Crystal & Case & Theory & Remark & Net spin moment (charge +4) [μB] \\
\hline
beta-Ga₂O₃ & nearest-neighbor S_O–Fe_Ga pair & HSE06 & Fe_Ga–S_O(+4) may not be converged & 5 \\